| formula | system | functional | remark | result |
|---|---|---|---|---|
| amorphous ternary oxide containing indium and zinc in a mole ratio of 2 to 1 | In atom (bonded to 5 O; 2.73 Å from the defect) at interstitial H (charge +1; as a hydroxyl; nearest metals Zn at 2.4 Å, In at 2.7 Å, In at 2.7 Å, Zn at 2.8 Å and In at 2.9 Å) | r2SCAN | such values missed their lab check, which had only other elements; a learned potential made the glass; includes a lasting rearrangement of the glass; the sign means little, as η is near 1 | ¹¹⁵In quadrupolar coupling constant C_Q -130 MHz; electric-field-gradient (EFG) asymmetry η 0.90 |
| amorphous In-Ga-Zn oxide (In:Ga:Zn = 2:2:1) | In atom (bonded to 5 O at 2.09 to 2.24 Å), defect-free, quenched sample 4 | LAK on r2SCAN geometries | such values missed their lab check, which had only other elements; a learned potential made the glass | ¹¹⁵In quadrupolar coupling constant C_Q 246 MHz |
| a-InGaZnO (In:Ga:Zn = 2:1:2) | In atom (bonded to 5 O; 3.48 Å from the defect) at an O vacancy holding two H (charge 0; as two H on metals; the missing O was bonded to 1 In, 1 Ga and 2 Zn; nearest metals Zn at 2.0 Å, Zn at 2.0 Å, Ga at 2.5 Å, In at 2.8 Å and Zn at 3.1 Å) | r2SCAN | such values missed their lab check, which had only other elements; a learned potential made the glass; includes a lasting rearrangement of the glass | ¹¹⁵In quadrupolar coupling constant C_Q 182 MHz; electric-field-gradient (EFG) asymmetry η 0.80 |
| a-InGaZnO (In:Ga:Zn = 10:1:1) | In atom (bonded to 5 O; 3.62 Å from the defect) at an O vacancy holding one H (charge -1; as H on metal; the missing O was bonded to 3 In; nearest metals Ga at 1.6 Å, In at 2.1 Å, In at 2.1 Å, In at 2.2 Å and In at 3.9 Å) | r2SCAN | such values missed their lab check, which had only other elements; a learned potential made the glass; it may ionize in a larger cell; metals trap two of the electrons, and in HSE06 such forms are almost never as stable as charge +1 | ¹¹⁵In quadrupolar coupling constant C_Q 199 MHz; electric-field-gradient (EFG) asymmetry η 0.51 |
| amorphous ternary oxide containing indium and zinc in a mole ratio of 1 to 1 | In atom (bonded to 5 O at 2.08 to 2.33 Å), defect-free quenched configuration #3 | r2SCAN | such values missed their lab check, which had only other elements; a learned potential made the glass; the sign means little, as η is near 1 | ¹¹⁵In quadrupolar coupling constant C_Q -285 MHz; electric-field-gradient (EFG) asymmetry η 0.97 |
| low-density a-InGaZnO4 (ρ = 5.53 g/cm³) | In atom (bonded to 5 O at 2.01 to 2.27 Å), defect-free quenched configuration #5 | LAK on r2SCAN geometries | such values missed their lab check, which had only other elements; a learned potential made the glass | ¹¹⁵In quadrupolar coupling constant C_Q -252 MHz |
| a-InGaZnO (In:Ga:Zn = 3:1:2) | In atom (bonded to 6 O; to 5 O without the defect; 3.97 Å from the defect) at interstitial H (charge -1; as a hydroxyl; nearest metals Ga at 2.5 Å, In at 2.8 Å, Zn at 2.8 Å, Zn at 3.2 Å and Ga at 3.3 Å) | LAK on r2SCAN geometries | such values missed their lab check, which had only other elements; a learned potential made the glass; it may ionize in a larger cell; metals trap two of the electrons, and in HSE06 such forms are almost never as stable as charge +1; the sign means little, as η is near 1 | ¹¹⁵In quadrupolar coupling constant C_Q 284 MHz |
| amorphous ternary oxide containing indium and gallium in a mole ratio of 2 to 1 | In atom (bonded to 6 O; 3.49 Å from the defect) at interstitial H (charge -1; as a hydroxyl; nearest metals Ga at 2.4 Å, In at 2.5 Å, Ga at 2.6 Å, In at 2.6 Å and In at 2.7 Å) | LAK on r2SCAN geometries | such values missed their lab check, which had only other elements; a learned potential made the glass; metals trap two of the electrons, and in HSE06 such forms are almost never as stable as charge +1 | ¹¹⁵In quadrupolar coupling constant C_Q -224 MHz |